According to r2SCAN + T-matrix and Boltzmann transport, cobalt incorporated on the zinc sublattice (CoZn) in zinc monoxide (neutral charge state, spin moment 3 μ_B, defect density 1×10²⁰ cm⁻³) (remark: this method missed its lab check; leaves out scattering by the defect's spin or reorientation; the change in the bonds probably reaches beyond the atoms calculated; the longest shear waves are probably too slow) has a mean phonon-defect scattering rate τ⁻¹ at 0.5 THz from the force-constant perturbation V_K alone of 0.0014 ns⁻¹ and a mean phonon-defect scattering rate τ⁻¹ at 1 THz from the force-constant perturbation V_K alone of 0.017 ns⁻¹.

At the PBEsol on HSE06 geometries level, a complex of niobium incorporated on the hafnium sublattice and barium incorporated on the hafnium sublattice (NbHf–BaHf) in monoclinic hafnium dioxide in P21/c, #14 (charge -2, spin 1/2, about C1 symmetry, nucleus: Ba with 7 O at 2.37 to 2.59 Å, part of the defect, 3.34 Å from the atom with the most spin) shows a Voronoi spin population of the atom of 0.001 electrons.

According to HSE, an Al vacancy near the interface of SiO2 on the polar faces of Al0.25Ga0.75N (1.4 Å into the Al0.25Ga0.75N from interface 2, the N face, (000-1), of Al0.25Ga0.75N against SiO2, at a site bonded to 4 N) (remark: one site in one model; the defect moves or rebonds away from this site) has a total spin magnetisation in charge state 0 of 1 μB, a nearest N–N spacing across the vacancy for q = 0 of 1.38 Å and a max. Hirshfeld spin per atom (N, q = 0) of 0.58 μB.

According to r²SCAN, tin(IV) oxide in P42/mnm, #136 (rutile type, shear system (010)[001], other stress components held at zero) has a Cauchy shear stress τ under 42% shear deformation of 23.1 GPa, a Cauchy shear stress τ under 43.8% shear deformation of 23.1 GPa, a Cauchy shear stress τ under 45.5% shear deformation of 23.0 GPa, a Cauchy shear stress τ under 47.2% shear deformation of 22.6 GPa and a Cauchy shear stress τ under 49% shear deformation of 21.7 GPa.

According to HSE, cobalt incorporated on the aluminum sublattice (CoAl) in aluminium nitride (charge 0, spin 2, about Cs symmetry, nucleus: Al with 4 N at 1.88 to 1.90 Å, 3.09 Å from the atom with the most spin) (remark: the isotropic part lacks core polarization) has a smallest-magnitude principal value of the ²⁷Al hyperfine tensor of 0.40 MHz, a principal ²⁷Al hyperfine coupling of second-largest magnitude of 1.01 MHz and an aluminum-27 A-tensor principal value with the largest magnitude of 2.95 MHz.

At the r2SCAN-D4//ωB97X-D3(BJ) level, gaseous Mo(OOH)Br3 (remark: the singlet is spin-contaminated, so the true gap may be twice this) shows a singlet energy relative to the triplet of 38.6 kJ/mol.

According to r2SCAN+rVV10//rev-vdW-DF2, MoOCl3 adsorbed on NH-precovered Mo(110) with 10.7 NH per nm² (in-plane cell area 1.12 nm²) (remark: the same calculation in rev-vdW-DF2 missed its lab check on clean surfaces; the layer rearranges into a higher form than its reference, and a lower one may exist; it may split as it lands; an adsorbed state may be short-lived) has a change in E_ads with respect to the pristine surface (positive = less strongly bound) of 2.64 eV.

According to HSE, Al_Ga-F complex near the a-HfO2/a-InGaZnO4 interface (a-InGaZnO4 side of interface 1, d = 2.9 Å) (remark: one site in one model) has a total spin magnetisation in charge state 0 of 1 μB and a max. Hirshfeld spin per atom (O, q = 0) of 0.42 μB.

At the r2SCAN+rVV10 level, the band of the bend of CH bonded to two C and W (the 6th highest in wavenumber of 7 such; one mode per cell) at the reacting site after the step aniline → NHPh* + H* (aniline dissociates at a bond to H) on adsorbate-free W(110) (in-plane cell area of 1.1 nm²) (remark: such values missed their lab check in r2SCAN+rVV10; the product may have lower forms) shows a band position (harmonic approximation) of 786 cm-1.

According to r²SCAN, an O atom (bonded to 2 In and 1 Ga; 3.13 Å from the defect) at an O vacancy (charge 0; the missing O was bonded to 1 In and 2 Ga; nearest metals Ga at 1.6 Å, In at 1.7 Å, Ga at 2.8 Å, Ga at 3.2 Å and Ga at 3.6 Å) in amorphous In-Ga-Zn oxide (In:Ga:Zn = 2:3:1) (remark: such values missed their lab check; a learned potential made the glass; includes a lasting rearrangement of the glass) has a ¹⁷O quadrupolar coupling constant C_Q of 5.53 MHz and an electric field gradient asymmetry parameter of 0.29.

According to PBEsol ΔSCF on r2SCAN geometries, Al on C's site next to As on C's site in C in Fd-3m (charge +2, atom: C with 3 C at 1.52 to 1.55 Å and 1 As at 1.83 Å, 1.8 Å from the defect) (remark: such values missed their lab check; one k-point can split like atoms by about 0.3 eV) has a C 1s XPS chemical shift relative to the defect-free host of 0.95 eV.

At the GGA-PBEsol level, the band of the Si-O stretch of OH bonded to Si (mixed with the motion of the slab's own bonds; the lower in wavenumber of 2 such; 2 modes per cell) at the reacting site after the step O-H* + SiMe2(NMe2)2 → O-SiMe2(NMe2)* + HNMe2 on α-cristobalite SiO2(101) with 4.9 single silanols per nm² (1.6 nm² cell) (remark: not checked against measurements; the product may have lower forms; rough, from few k-points) shows an infrared intensity per cell, sum of the two in-plane polarizations of 270 km/mol.